Computed values

r2SCAN meta-GGA gives ScMg2Zr4 [Cmmm] a bare intraband plasma frequency ħω_p of 3.12 eV, a lowest unscreened intraband plasma energy over electric-field directions of 2.33 eV, a lowest plasmon energy ħω_pl of 14.02 eV, a LSPR quality factor −ε′/ε″ (λ = 633 nm) of 0.29, a total solar absorptance of an opaque surface of 35 % and a visible transmittance T_vis at a film thickness of 10 nm of 22 %.
r2SCAN+rVV10 gives C10H18CuN4O14P4 [P-1] an opposite-spin valence band edge below the VBM of 0.10 eV and an opposite-spin CBM relative to the overall CBM of 2.66 eV.
r2SCAN+U gives KV(SO4)2 [R-3] an E above hull of 0.0 meV/atom and a D_calc of 2.97 g/cm³.
r2SCAN+rVV10 predicts that Na4SrSi2Te6 [C2] has a computed direct band gap of 2.30 eV and a computed band gap with SOC of 2.13 eV.